Calculated properties

r2SCAN+rVV10 run on amorphous InGaZnO4 surface with an OH density of 6.9 nm⁻², reaction O-H* + O-WCl4* → (O)2WCl3* + HCl (later ligand exchange; following O-H* + WCl5 → O-WCl4* + HCl; the grafted W is bonded to one O and one OH of the surface), 1.16 nm² surface cell (remark: one patch of a glass that a learned potential made; other bonds change too; the initial surface has a lower form; the reference surface relaxed to a lower form; the saddle covers only part of the step; the starting fragment isn't quite the equation's) finished: zero-point energy correction to the activation energy = -0.01 eV
PBE0-D3(BJ)/SMD//B3LYP-D4 run on the aqueous cleavage of the Si-Si bond of SiF3-SiH2CH3 (a cluster model of carbon-doped silicon) by HF, 3 further explicit waters, etchant at 1 mol/L, associative path (remark: this method missed its lab check; the change with temperature is unreliable) finished: log10 of the Eyring rate constant per bond (s⁻¹) at 80 °C and 1 M etchant = -6.7
r2SCAN+rVV10 run on polar o-phase (Pca21) Hf0.5Zr0.5O2 (111) layer between two grounded Pt (111) contacts, 6 cation planes thick, ordered alloy, fcc Pt strained to fit the film, abrupt single-domain model, polarization counted from cubic fluorite, with 1/2 O removed and 1/2 N added for each outermost cation at its top interface, polarized toward the top interface (remark: the same calculation in HSE06 missed its lab check; an electrode reconstructed) finished: conduction-band offset from the electrode Fermi level (P away from the interface) = 2.37 eV, n-type Schottky barrier with polarisation pointing towards the interface = 2.18 eV, Schottky barrier for holes Φ_Bp (P away from the contact) = 2.22 eV, depth of the valence-band maximum below the electrode Fermi level (P toward the interface) = 2.42 eV
HSE06 (partly with r2SCAN force constants) + T-matrix and Boltzmann transport run on zinc-blende InAs, vanadium dopant on an In site, charge q = 0, 2S = 2 (remark: the same calculation in r2SCAN missed its lab check; leaves out scattering by the defect's spin or reorientation) finished: n_defect for a 10% reduction in κ_L at room temperature = 2.7e+19 cm^-3, n_defect for a 50% reduction in κ_L at room temperature = 4e+20 cm^-3
binary-encounter-Bethe (BEB) theory on Hartree-Fock orbitals with an ωB97M-V threshold run on gaseous Ti(NCO)(NMe2)3, name: tris(dimethylamido)(isocyanato)titanium (remark: not checked against measurements) finished: total electron ionization cross section at 70 eV = 30.5 Å², total electron ionization cross section at 100 eV = 30.2 Å², total electron ionization cross section at 200 eV = 24.5 Å², total electron ionization cross section at 500 eV = 14.6 Å², total electron ionization cross section at 1000 eV = 8.92 Å²
r2SCAN+rVV10 run on β-Si3N4(0001) with 6.0 NH2 and 6.0 NH per nm², etch step (*N)2(*NH)Si(NH2) + HF(g) + MeOH(g) → (*N)2(*NH)SiF + CH3OH(g) + NH3(g) (HF replacing NH2, with MeOH as the proton's relay), 1.50 nm² cell (remark: this method missed its lab check on barriers; other bonds change too) finished: ΔE‡ relative to the adsorbed state = 1.13 eV
DD-r2SCAN run on 4H-SiC (P63mc), defect pair of a P dopant on a Si site and a Cl dopant on a C site, global-minimum configuration found for each charge state (remark: not checked against measurements) finished: relaxation volume at charge +1, Fermi level at the top of the valence band = 11.3 Å^3, Ω_rel for q = +1 with E_F at the conduction-band minimum = 11.8 Å^3, slope of defect formation energy vs. (001) biaxial tensile strain, charge state +1, Fermi level at VBM = -262 meV/%, rate of change of the formation energy with uniaxial-stress tensile strain along [100], q = +1, Fermi energy at the valence band edge, lowest value over orientations = -113 meV/%, maximum strain derivative of the defect formation energy over orientations, uniaxial tension along [100], charge state +1, Fermi level at the VBM = -88 meV/%
RPBE on rescaled r2SCAN geometries run on cubic HfN (Fm-3m), suspended 0.62 nm diameter [100]-oriented nanowire, 12 atoms/cell, cell formula Hf6N6 (remark: not checked against measurements) finished: formation energy per atom relative to the parent bulk crystal at 0 K = 0.800 eV/atom, excess energy per unit nominal surface area at 0 K = 1.71 J/m²